DFT results

cubic titanium(III) nitride in Fm-3m, C randomly substituted for N, 24% of N sites, equivalent to 12.0 per 100 total lattice sites / PBEsol / g(EF), electronic density of states per atom at the Fermi level 0.37 states/(eV atom)
bare cubic TaN(100), distorted, surface Ta atom (bonded to 5 N, and to Cl of the adsorbate; 0.6 Å below the adsorbate-free surface's top heavy atom; one of 3 alike) beside reacted SiHCl3 (split into Cl2HSi (on Ta) and Cl (on Ta)), coverage 0.65 per nm² / r²SCAN on r²SCAN+rVV10 geometries (remark: the thin slab distorts; the surface is metastable, as it has a lower form; other products may be lower) / ground-state partial charge on Ta from Bader analysis 1.90 e / net Bader charge of the core-ionized tantalum atom, core-hole charge included 1.40 e / max–min spread in initial-state Ta 4f7/2 chemical shifts among like atoms 0.08 eV
methylated a-SiO2 representing SiOCH, with surface densities of 2.8 nm⁻² for Si-CH3 and 1.4 nm⁻² for OH, reaction O-H* + PCl3 → O-PCl2* + HCl, A = 1.45 nm², P = 10 Pa / transition-state theory on rev-vdW-DF2//r²SCAN+rVV10 (remark: this method missed its lab check on sticking probabilities; one patch of a glass that a learned potential made; the slab may have a lower form) / Arrhenius activation energy of the surface reaction starting from the adsorbed state at 250 °C 1.30 eV / log10 of the first-order rate constant for reaction of the adsorbed species, in s⁻¹, at 250 °C -0.9 / log10 kr (reverse reaction, kr in s⁻¹) at 250 °C -2.2 / log10 of the reactive uptake coefficient at 250 °C -13.5
amorphous hydrogenated silicon with 10 at.% hydrogen content (simulated as H12Si108), reaction Si-Si + HF → Si-F + H-Si of one molecule with one Si-Si bond, at one 2.36 Å bond picked as typical, with the attacked Si bonded to 4 Si, and the leaving Si to 4 Si at angles of 88°, 102° and 111° to the bond, with the molecule beside it, before it reacts / r²SCAN+rVV10 (remark: a learned potential made the glass) / attacked silicon to leaving silicon distance 2.36 Å / r(Si_attacked–F_molecule) 3.06 Å / r(F_mol···H_transferred) 0.98 Å / Si···H distance (leaving atom to transferred atom) 3.35 Å
amorphous InGaZnO4 of low density (4.75 g/cm³), Ga atom (bonded to 4 O at 1.81 to 1.94 Å) (the higher in coupling of 2 such), defect-free, quenched sample 1 / r2SCAN (remark: such values missed their lab check; a learned potential made the glass) / ⁷¹Ga quadrupolar coupling constant C_Q 24.8 MHz / η (EFG) 0.57
fluorine-doped silicate glass (SiOF) with 7 at% F (Si36F8O68 supercell), one H2O molecule, bottleneck geometry for a single cell: centre to nearest atom of the empty glass 1.96 Å, ring composition 11 Si and 11 O, shortest guest–glass separation H···O 2.30 Å / rev-vdW-DF2 on r²SCAN+rVV10 geometries (remark: not checked against measurements; the glass is a bond-switching model) / overall permeation barrier along the optimal minimum-energy path (MEP) through the glass, referenced to the isolated gas species 0.04 eV / diffusion barrier (highest point on the lowest-barrier path through the glass, relative to the lowest-energy site) 0.46 eV
orthorhombic Lu3Ir in Pnma, structure optimized with r2SCAN, axes chosen so that b > a > c / r²SCAN + Boltzmann transport with a constant mean free path (remark: not checked against measurements) / transverse orbital magnetoresistance Δρ/ρ at Bλ = 100 T nm (averaged over three axes) 4.5 % / transverse orbital magnetoresistance Δρ/ρ at Bλ = 1000 T nm (averaged over three axes) 92 % / orbital Δρ∥/ρ0 averaged over three axes at Bℓ = 100 T·nm 1.9 % / orbital Δρ∥/ρ0 averaged over three axes at Bℓ = 1000 T·nm 31 %
cubic diamond (carbon), Li interstitial (Li_i), charge state -1, free-carrier scattering neglected, defect concentration 1 × 10²⁰ cm⁻³ / PBEsol (partly with r²SCAN force constants) + T-matrix and Boltzmann transport (remark: the same calculation in r2SCAN missed its lab check on dopants that give free carriers; from a small supercell, whose images affect the defect strongly) / mean phonon-defect scattering rate τ⁻¹ at a frequency of 4 THz 0.26 ns⁻¹ / mean phonon-defect scattering rate τ⁻¹ at a frequency of 6 THz 1.5 ns⁻¹ / mean phonon-defect scattering rate τ⁻¹ at a frequency of 8 THz 5.7 ns⁻¹ / mean phonon-defect scattering rate τ⁻¹ at a frequency of 12 THz 55 ns⁻¹ / mean phonon-defect scattering rate τ⁻¹ at a frequency of 16 THz 160 ns⁻¹ / mean phonon-defect scattering rate τ⁻¹ at a frequency of 24 THz 110 ns⁻¹
adsorbate-free W(110), Cl atom (bonded to 3 W of the surface; one of 3 alike) of reacted Si(nPr)Cl3 (split into C3H7Si (on W) and 3 × Cl (on W)), at a coverage of 0.88/nm² / r²SCAN on r²SCAN+rVV10 geometries (remark: other products may be lower) / ground-state partial charge on Cl from Bader analysis -0.63 e / net Bader charge of the core-ionized chlorine atom, core-hole charge included -0.13 e / increase in the adsorbate's Bader electron population with the core hole (an overestimate of the charge transfer) 0.58 / max–min spread in initial-state Cl 2p3/2 chemical shifts among like atoms 0.10 eV
intermediate of the gas-phase reaction Al(CH3CH(CH3)O)(CH3)2 + Si(OH)(OSiH3)3 → Al(CH3)2(OH) + Si(OSiH3)3(OCH(CH3)2), singlet, with both the old and the new bonds; second reactant: a molecular model of a lone silanol; surface modeled: silica / ωB97M-V//ωB97X-D3(BJ) (remark: not checked against measurements) / H_rel (298 K, separated reactants as zero) -116.9 kJ mol⁻¹
substrate-free Hf0.5Zr0.5O2 film with a thickness of 3 cation layers, cut parallel to the (010) plane of the polar Pca21 crystal, c-axis polarization, alternating hafnium and zirconium planes, uncovered surfaces / r²SCAN+rVV10 (remark: not checked against measurements; it may have no barrier to the lower form; only metastable) / E_surf (mean of both faces) 2.52 J m⁻² / ΔE vs. bulk monoclinic (P21/c) 1431.6 meV per cation / relative energy (vs. this slab's lowest-energy structure found) 417 meV per cation / vacuum-level difference ΔE_vac between the two sides (absolute value) 0.15 eV
dissociation of adsorbed SiH4 to adsorbed SiH3 and H on Rh(111) with 1.9 preadsorbed acetylacetonate ligands per nm², 1.57 nm² cell, acac: acetylacetonate / rev-vdW-DF2 (remark: the saddle is mainly another motion than the bond's breaking) / TS Si···H distance (bond cleavage) 1.57 Å / absolute value of the transition-state imaginary frequency, frozen slab 65 cm⁻¹ / net atomic Bader charges summed over the adsorbate in the transition state 0.12 e / zero-point energy correction to the forward activation energy 0.01 eV
Zn–Zr pair (neutral atoms, isolated), lowest-energy state found, with respect to the isolated atoms / scalar-relativistic PBE0 (remark: not checked against measurements) / interaction energy ΔE_int at 0.7 Å 570.9 eV / interaction energy ΔE_int at 0.8 Å 330.9 eV / interaction energy ΔE_int at 0.9 Å 202.5 eV / interaction energy ΔE_int at 1 Å 128.6 eV / interaction energy ΔE_int at 1.1 Å 83.39 eV / interaction energy ΔE_int at 1.2 Å 54.74 eV
wurtzite-type Al0.67Sc0.33N doped with magnesium on 8.33% of the cation sites and oxygen on 8.33% of the anion sites, zero stress, one Al28Sc16Mg4N44O4 special quasirandom structure (SQS), single-domain / r2SCAN (remark: not checked against measurements) / C11 292 GPa / C12 146 GPa / C13 129 GPa / C33 182 GPa / C44 102 GPa
amorphous phase of In-Ga-Zn-O with 2:2:1 cation stoichiometry, O atom (bonded to 2 In and 2 Ga; 3.05 Å from the defect) at interstitial H (charge -1; as a hydroxyl; nearest metals Zn at 2.3 Å, Ga at 2.4 Å, Ga at 2.4 Å, In at 2.8 Å and In at 2.9 Å) / HSE06 on r²SCAN geometries (remark: such values missed their lab check; a learned potential made the glass; it may ionize in a larger cell; metals trap two of the electrons, and in HSE06 such forms are almost never as stable as charge +1) / ¹⁷O quadrupole coupling constant (C_Q) 3.06 MHz
Si0.5Ge0.5(100)-(2×1), with one H on each dimer atom versus amorphous SiO2 with 4.1 OH per nm², initial uptake of tricarbonyl(trimethylenemethane)ruthenium after the inhibitor (dimethylamino)trimethylsilane (100 Pa; a full layer wherever it stays), precursor at 10 Pa / transition-state theory on optB88-vdW//r²SCAN+rVV10 (no better than guessing on published processes) (remark: r2SCAN+rVV10 missed its lab check on sticking probabilities; first steps on ideal surfaces, not a film's selectivity; one patch of a glass that a learned potential made; the limits are for a further step that takes 1 s or no time; the reference surface relaxed to a lower form; the slab has a lower form; this approach missed its lab check on selectivity; uptake on H-terminated SiGe is rough; uptake on SiO2 is rough) / lower-bound Δlog₁₀(uptake rate) at 150 °C (H-terminated SiGe minus SiO2) 16.0 / lower-bound Δlog₁₀(uptake rate) at 250 °C (H-terminated SiGe minus SiO2) 13.1 / upper bound on the difference in log10 uptake rate at 150 °C (H-terminated SiGe minus SiO2) 20.5 / upper bound on the difference in log10 uptake rate at 250 °C (H-terminated SiGe minus SiO2) 17.8